r2SCAN+rVV10 predicts that the reaction PH3(g) → PH2* + H* (dissociative adsorption) at the two atoms of one dimer (bare Ge and bare Ge) on bare silicon (001) wafer surface, 2×1 reconstructed (2.36 nm² supercell) (remark: this method missed its lab check on barriers; the adsorbed state is at another site) has a transition-state energy relative to the adsorbed state of 1.06 eV. r2SCAN+rVV10 gives a free-standing (0001) film of 4 cation layers cut from wurtzite (P63mc) GaN (2×2 cell, with 3 × (OH⁻ added on the positive face and H⁺ added on the negative face) per 35 Å² cell) (remark: not checked against measurements) a cation interlayer distance d_1,2, counted from the positive polar face of 2.812 angstrom, a cation interlayer distance d_2,3, counted from the positive polar face of 2.586 angstrom and a cation interlayer distance d_3,4, counted from the positive polar face of 2.599 angstrom. RPBE//rev-vdW-DF2 predicts that the surface reaction HN(CH₃)₂_ads → N(CH₃)₂_ads + H_ads on TiN(100), N/Ti termination (remark: not checked against measurements) has an energy of reaction with all species adsorbed separately of 0.55 eV. HSE06-D3(BJ)//r2SCAN+rVV10 with a ωB97M-V cluster correction gives the etch step (*Si)3Si(NH2) + HCl(g) → (*Si)2SiCl(NH2) + *SiH (HCl breaking the Si-Si back bond) on H/Si(111) at a coverage of one H on every top-layer Si atom (cell area 1.15 nm²) (remark: not checked against measurements) an E_ads of the reactant (negative if bound) of -0.26 eV and a product energy relative to the separated reactants of -0.05 eV. PBEsol on HSE06 geometries predicts that a substitutional P impurity at the Si site in beta-Si₃N₄ (charge 0, spin 1/2, about C1 symmetry, nucleus: Si with 4 N at 1.72 to 1.74 Å, 3.13 Å from the atom with the most spin) (remark: this charge is never the stable one; the isotropic part lacks core polarization) has a ²⁹Si isotropic hyperfine coupling constant of -105 MHz and a ²⁹Si anisotropic hyperfine parameter b (with A∥ = a + 2b) of -5.24 MHz. r2SCAN+rVV10 predicts that the band of the bend of CH bonded to two C and Hf (the 2nd highest in wavenumber of 6 such; one mode per cell) at the reacting site after the step O-H* + O-Hf(C5H5)(NMe2)2* → (O)2Hf(C5H5)(NMe2)* + HNMe2 (earlier: HfCp(NMe2)3 binds at O-H and loses NMe2 as HNMe2) on amorphous SiO₂ with a surface OH density of 4.1 nm⁻² (1.5 nm² surface cell) (remark: such values missed their lab check in r2SCAN+rVV10; one small patch, and a learned potential made the glass; the product may have lower forms) has a wave number (harmonic) of 1282 cm-1 and a harmonic frequency ω of the deuterated analog (D for H) of 1006 cm-1. r2SCAN+rVV10 predicts that atomic Cl adsorbed on fluorinated monoclinic ZrO2(-111), with 18.0 F per nm² (coverage 0.75 per nm²) (remark: the surface is metastable, as it has a lower form) has a min. d(Cl–Zr), adsorbate Cl to surface Zr of 2.90 angstrom. ωB97X-D3(BJ) gives the gas-phase reaction MoO2Br2 + Si(OH)(OSiH3)3 → MoO2(OSi(OSiH3)3)Br + HBr (second reactant: a molecular model of a lone silanol; surface modeled: silica) an interatomic distance R(Mo-O) of the newly created bond in the first product of 1.86 angstrom, a Mayer bond order of the new Mo-O bond in the first product of 0.90, a Mo Hirshfeld charge (first product) of 0.93 e, a new H–Br bond length in the second product of 1.42 angstrom and a Mayer bond order of the new H-Br bond in the second product of 0.99. r2SCAN+rVV10 gives pseudomorphic Mo on TiN(111), with a full layer of O in the places of the next N a minimum principal in-plane strain of the film relative to its bulk bcc (110) plane (tension positive) of -5.0 %, a maximum in-plane principal strain of the pseudomorphic layer relative to its own bcc (110) (positive if stretched) of 16.4 % and a biaxial misfit strain relative to fcc (111) at equal atomic volume (tensile positive) of 6.7 %. r2SCAN gives oxygen interstitial (O_i) in a-In-Ga-Zn-O with In:Ga:Zn = 2:3:1 (charge 0, as a peroxide ion, with O bonded to Ga at 1.94 Å, In at 2.12 Å, and O bonded to Ga at 2.00 Å, In at 2.61 Å) (remark: a learned potential made the glass) an O–O bond length of 1.488 angstrom, a highest harmonic wavenumber of the defect with the host atoms frozen of 826 cm-1 and a ⟨q_Bader⟩ of those O atoms of -0.73 e. r2SCAN+rVV10 predicts that an N atom (bonded to 3 F, and to Ru of the surface) of intact adsorbed NF3 on (2×2)-O/Ru(0001) (0.25 ML, hcp hollow) (at a coverage of 0.99/nm²) (remark: at best metastable, as a reacted form is lower) has a N-F bond distance of 1.39 angstrom, an adsorbate–substrate bond distance d(N–Ru) of 2.19 angstrom and a height z (z = 0 at the top heavy atom of the adsorbate-free surface) of 1.1 angstrom. r2SCAN-D4//ωB97X-D3(BJ) predicts that the gas-phase dissociative electron attachment e⁻ + CFClBrI → CClBrI + F⁻ (remark: not checked against measurements) has a 0 K thermochemical limit for the reaction of 0.98 eV. a collision-limit estimate on ωB97M-V//PBE0-D3(BJ) predicts that the gas-phase reaction [Al(SH)3]2 → 2 Al(SH)3 (remark: not checked against measurements) has an upper-limit estimate of log10(k_∞ / s⁻¹) at T = 200 °C of 3.7, an upper-limit estimate of log10(k_∞ / s⁻¹) at T = 300 °C of 6.4 and an upper-limit estimate of log10(k_∞ / s⁻¹) at T = 400 °C of 8.3. RPBE//rev-vdW-DF2 predicts that the reaction Ta((CH3)3CN)(N(CH3)2)2* → Ta(N(CH3)2)2* + (CH3)3CN* on N-terminated ε-TaN(10-11) (remark: the saddle has no imaginary mode on a rigid slab) has an E_a from the adsorbed reactant of 1.19 eV. r2SCAN predicts that Ca substituting for Zn at the (111) coherent twin boundary in ZnTe [F4̄3m, No. 216] (rotational twin, defect charge q = 0) (remark: not checked against measurements) has a ΔE_seg (site adjacent to the fault plane, nearest position, negative = segregation favored) of -0.035 eV, a ΔE_seg (most favorable site near the fault, negative = segregation favored) of -0.064 eV and a change in fault energy per 1% of sites, estimated for a dilute random solid solution of -0.6 mJ/m². r2SCAN predicts that a Si dangling bond (backed by two O and one Si) near the interface of SiO2 on Si(001) (model 2) (0.9 Å into the amorphous SiO2 from interface 1, total charge 0, reaction: Si-H → H in one of that atom's back bonds) (remark: one path at one site in one model; the bonds that change differ from those named; only H's modes are counted; the same calculation in HSE06 missed its lab check) has a ZPE correction to E_a,fwd with ordinary hydrogen (protium) of -0.054 eV, a ZPE correction to the forward barrier (D) of -0.038 eV, a ZPE(transition state) − ZPE(final state) for hydrogen of -0.022 eV, a zero-point correction to the reverse barrier with deuterium of -0.016 eV, a ZPE(final state) − ZPE(initial state), H isotope of -0.032 eV and a zero-point energy contribution to ΔE of reaction, with deuterium of -0.022 eV. PBEsol + Boltzmann transport with electron-phonon scattering gives Li₂CdPb [Fm3̄m, No. 225] (remark: the same calculation in r2SCAN missed its lab check) a phonon contribution to the electrical resistivity at 295 K of 15.4 micro-ohm cm and a λ_mfp at 295 K, from ρλ/ρ_e-ph of 7.14 nm. ωB97M-V//r2SCAN+rVV10 gives the reaction [C2H3O2]* + Mo(cht)(CO)3 → [C2H3O2]Mo(cht)(CO)2* + CO (Mo(cht)(CO)3 = tricarbonyl(cycloheptatriene)molybdenum) at a full inhibitor layer of acetic acid (bound by AcOH + OH* → C2H3O2* + H2O; 5.4 per nm²), less one molecule per cell, on amorphous Al2O3 with 7.2 OH per nm² (1.11 nm² cell) (remark: not checked against measurements; from a constrained structure, not a true saddle; one patch of a glass that a learned potential made; the reference layer relaxed to a lower form; the slab has a lower form) a TS energy relative to separated reactants of 0.78 eV and a ΔE‡ (from the adsorbed state) of 1.76 eV. LAK ΔSCF on r2SCAN geometries gives the O atom (of those within 4 Å) whose 1s level changes most at an O vacancy holding one H (charge -1; with two electrons trapped on metals) in low-density a-InGaZnO₄ (ρ = 5.24 g/cm³) (remark: not checked against measurements; a learned potential made the glass; without the cell's charged background, about 0.2 eV higher per unit of positive charge; some sites may ionize in a larger cell; some sites include a lasting rearrangement of the glass; most sites are probably less stable than at charge +1) a ΔE_B(O 1s) relative to the O average in the defect-free film (mean of the 4 sites coordinated to 1 In, 1 Ga and 1 Zn) of -0.36 eV. r2SCAN-D4//ωB97X-D3(BJ) predicts that the removal of one chlorine atom from an isolated Ga(SiCl₃)Cl₂ molecule to leave Ga(SiCl₃)Cl (remark: not checked against measurements) has a D_0 of 4.16 eV. r2SCAN predicts that ScNiC₂ [P4/nmm, No. 129] (crystal structure from r2SCAN) has a ballistic conductance per unit area across the (001) plane of 0.564 ×10¹⁵ S/m², a ballistic conductance per unit area across the (100) plane of 0.536 ×10¹⁵ S/m², a ballistic conductance per unit area across the (110) plane of 0.567 ×10¹⁵ S/m², a ballistic conductance per unit area across the (101) plane of 0.555 ×10¹⁵ S/m² and a ballistic conductance per unit area across the (111) plane of 0.569 ×10¹⁵ S/m². r2SCAN+rVV10 predicts that the etch step *MoCl4 + *Cl → MoCl5(g) (the Mo is an adatom, and takes Cl from the terrace) on Mo(110) with 0.9 Cl per nm² on its terrace (1.12 nm² cell) (remark: the open-shell product is less sure) has a ΔE_ZPE for the reaction to the separated products of -0.02 eV. B2GP-PLYP-D3(BJ)//ωB97X-D3(BJ) gives the gas-phase dissociative ionization e⁻ + As(tBu)Cl2 → As(tBu)Cl + Cl⁺ + 2 e⁻ (remark: not checked against measurements) a 0 K thermochemical limit for the reaction of 16.20 eV. r2SCAN+rVV10 predicts that polar orthorhombic (Pca21) ZrO₂ with Gd on 3.12% of the cation sites and Ta on 3.12% of the cation sites (unstressed, a single quasi-random Zr₃₀GdTaO₆₄ supercell, uniform P reversal in which polar and spacer layers trade places) (remark: not checked against measurements) has a ΔE between final and initial polarization states, E_final − E_initial, with dopants kept on their original sites of 0.0 meV per formula unit and a half the switched polarization along c of 53.4 μC cm⁻². HSE06 gives H on S's site in 3R-MoS2 [R3m] (on the 3a site with 3 Mo neighbours at a mean 2.40 Å) (remark: this method missed its lab check on levels) a ZPL of the conduction-band-to-defect transition (initial charge state 0) of 0.73 eV, a Franck–Condon shift for electron capture at charge 0 of 0.09 eV, an average phonon energy ⟨ħω⟩ for electron trapping at a defect of charge 0 of 44 meV, a lower limit of the Huang-Rhys parameter for electron capture at q = 0 of 2.0, a classical electron capture barrier for charge state 0 of 1.17 eV and an emission peak energy for radiative electron capture in charge state 0 of 0.64 eV. HSE06 at r2SCAN's lattice predicts that a C–Zn defect pair (C(O)–Zn(Ga)) in monoclinic Ga₂O₃ (charge +3, at a 4-fold site of Ga and a 3-fold site of O, C1 symmetry, local vibrational mode: the 3rd highest of 3, mostly of atoms other than the defect's C) (remark: its lab check passed, but had no case like this) has a wave number within the harmonic approximation of 1105 cm-1. r2SCAN gives an In atom (bonded to 6 O; to 5 O without the defect; 2.87 Å from the defect) at interstitial H (charge -1; as a hydroxyl; nearest metals In at 2.7 Å, In at 2.9 Å, In at 2.9 Å, In at 3.0 Å and In at 3.2 Å) in glassy In₂O₃ (remark: such values missed their lab check, which had only other elements; a learned potential made the glass; the structure isn't a minimum in HSE06; it may ionize in a larger cell; metals trap two of the electrons, and in HSE06 such forms are almost never as stable as charge +1; includes a lasting rearrangement of the glass; the sign means little, as η is near 1) a QCC C_Q for In-115 of 110 MHz and a quadrupolar asymmetry parameter η_Q of 0.90. PBEsol on r2SCAN geometries gives an extra Ge atom in amorphous Ta4N5 (relaxed from the largest voids, mean over sites) (remark: the same calculation in r2SCAN missed its lab check; a learned potential made the glass; other atoms move most in some hops; the glass settled further at some sites; some hops end in hardly any well; single hops understate the barrier to diffusion) a lowest hopping barrier (single jump) of 2.01 eV and an E_sol(TS) of the lowest-barrier hop, ref. bulk Ge of 2.78 eV. ωB97M-V/SMD//B3LYP-D4 gives the aqueous cleavage of the Si-Si bond of Si(OH)3-SiH2BH3⁻ (a cluster model of boron-doped silicon) by HF (3 further explicit waters, etchant at 1 mol/L, associative path) (remark: this method missed its lab check) a relative Gibbs energy of the pre-reactive complex (25 °C, separated reactants as zero) of 18.1 kJ mol⁻¹, a Gibbs free energy of the first transition state (Si-F bond formation) relative to the separated reactants at 25 °C of 90.5 kJ mol⁻¹, a relative Gibbs energy of the intermediate adduct (25 °C, separated reactants taken as zero) of 65.3 kJ mol⁻¹, a Gibbs free energy of TS2 (Si–Si cleavage with 2 H transfers) relative to the separated reactants at 25 °C of 171.9 kJ mol⁻¹ and a G(product complex) − G(separated reactants) at 25 °C of -123.4 kJ mol⁻¹. PBEsol gives the 8-formula-unit perovskite SrTiO₃ cell containing 1 Bi and 1 Li in place of Sr atoms (space group P4mm, lowest-energy configuration sampled, fully relaxed at zero pressure) (remark: not checked against measurements) a lowest non-acoustic phonon frequency at the gamma point (40-atom cell, LO-TO splitting omitted) of 40 cm-1 and a highest zone-centre optical phonon frequency in the 40-atom cell without LO-TO splitting of 828 cm-1. ωB97M-V//ωB97X-D3(BJ) predicts that removal of a neutral OH fragment from SbO₂(OH)⁺ in vacuum to leave SbO₂⁺ (remark: not checked against measurements; unsure, as CCSD(T) disagrees; a ground state's spin is unsure) has a ΔE_diss(0 K) of 1.89 eV. PBE0-D3(BJ)//ωB97X-D3(BJ) predicts that the gas-phase dissociative ionization e⁻ + CH2=C=O → CH2C⁺ + O + 2 e⁻ (parent molecule: ketene) has a 0 K thermochemical limit for the reaction of 18.66 eV.